* MnAgF₆ (R-3, rhombohedral): PBEsol (remark: doubtful) E<sub>form</sub> -1.86 eV atom⁻¹
* SbGaN<sub>2</sub> (R3m, #160): r2SCAN (remark: doubtful: it relaxed to a cell whose proportions differ from the given one's by over 8%; without LO-TO splitting) highest phonon wavenumber at q = 0 (without LO–TO splitting) 634 1/cm
* ordered Rb<sub>0.5</sub>K<sub>0.5</sub>F (Fm-3m, #225): LDA lowest zone-centre optic mode frequency (negative when imaginary) 141.5 1/cm
* cesium potassium iodide Cs<sub>2</sub>KI<sub>3</sub> (P-3m1, #164): GW (G₀W₀@HSE06) computed bandgap energy 6.34 eV
* strontium iron oxide SrFe<sub>2</sub>O<sub>6</sub> (P-31m, #162): AM05 (remark: not the ground state) average volume per atom 12.4 Å3/atom
* CoAuCu (P3m1), +3% biaxial strain in the (11-20) plane: HSE06 average volume per atom 14.9 Å3/atom
* GeBi2SeTe3 (R3m), +2.4% biaxial strain in the (11-20) plane: r2SCAN+rVV10 out-of-plane strain ε<sub>⊥</sub> for the (11-20) orientation -1.239 %
* TbRu2B2 (I4/mmm), -1.5% uniaxial strain along [110], other dimensions held: r2SCAN lowest zone-centre optic mode frequency (negative when imaginary) 92.20 1/cm